DFT results

compound & symmetry & case & method & result \\
\hline
TlInI₂ & Amm2 & - & optB86b-vdW & mass density 6.32 g/cm^3; formation energy with respect to competing phases 1 meV/atom \\
BaIrAl₄Si₂ & P4/mmm & no spin & DFT-PBE & mass density 5.30 g/cm^3; atomisation energy per atom 4.55 eV atom⁻¹; electronic density of states at the Fermi level N(EF) 0.28 per eV per atom \\